Calculated properties

Formula	Case	Functional	Remark	Co 2p3/2 core-level shift with respect to the substrate line [eV]
clean (0001) surface of cobalt	surface Co atom (bonded to 9 Co, and to Zn of the adsorbate; level with the adsorbate-free surface's top heavy atom; one of 3 alike) beside the adsorbed product of the step ZnEt2 → ZnEt* + Et*, θ = 1.19 nm⁻²	RPBE ΔSCF on r²SCAN+rVV10 geometries	its lab check passed, but had no case like this; the product may have lower forms; about the mean of a spin-split line	-0.11